Simulation summary

Task: estimate the DFT-LDA result for orthorhombic Rh$_{3}$Mo$_{4}$B$_{4}$ (space group Fmmm).
Answer: reflectivity at 58.4 nm (TDDFT) 27.6 %, reflectivity at 30.4 nm (TDDFT) 2.65 %, inverse absorption coefficient α⁻¹ at 58.4 nm from time-dependent density functional theory 5.9 nm and inverse absorption coefficient α⁻¹ at 30.4 nm from time-dependent density functional theory 8.3 nm

Task: estimate the r2SCAN meta-GGA result for orthorhombic OsMgB$_{4}$ (space group Pbam).
Answer: reflectivity at 58.4 nm (TDDFT) 30.4 %, reflectivity at 30.4 nm (TDDFT) 0.92 %, inverse absorption coefficient α⁻¹ at 58.4 nm from time-dependent density functional theory 8.8 nm and inverse absorption coefficient α⁻¹ at 30.4 nm from time-dependent density functional theory 32.5 nm

Q: What does DFT-LDA give for ZrOs2 (space group I4/mmm)?
A: The reflectivity at 58.4 nm (TDDFT) is 24.0 %, the reflectivity at 30.4 nm (TDDFT) is 2.31 %, the inverse absorption coefficient α⁻¹ at 58.4 nm from time-dependent density functional theory is 6.6 nm and the inverse absorption coefficient α⁻¹ at 30.4 nm from time-dependent density functional theory is 12.6 nm.

Q: What does DFT-LDA give for Ta4AlC5 (space group I4/m)?
A: The reflectivity at 58.4 nm (TDDFT) is 30.7 %, the reflectivity at 30.4 nm (TDDFT) is 2.96 %, the inverse absorption coefficient α⁻¹ at 58.4 nm from time-dependent density functional theory is 7.4 nm and the inverse absorption coefficient α⁻¹ at 30.4 nm from time-dependent density functional theory is 7.0 nm.